Compound  Functional  Remark  Result
film of cubic InP (110) on cubic IrAs3 (110)  r²SCAN+rVV10  -  work of interfacial separation 1.64 J m⁻²; shortest film–substrate distance 2.33 angstrom; interface dipole potential 0.15 eV
F-43m AlAs(110) on Immm Rb2PtS2(011)  r²SCAN+rVV10  -  work of interfacial separation 0.28 J m⁻²; shortest film–substrate distance 3.37 angstrom; interface dipole potential 1.43 eV
film of hexagonal PtSn (10-10) on hexagonal CaAgP (10-10)  r²SCAN+rVV10  this method failed a lab check: work of separation  work of interfacial separation 1.57 J m⁻²
Pb (001) coating on NbB (010)  r²SCAN+rVV10  -  work of separation (WoS) 2.59 J m⁻²; min(W_sep, 2γ_metal) 0.93 J m⁻²; wetting angle θ 0 degrees; interfacial separation 2.16 angstrom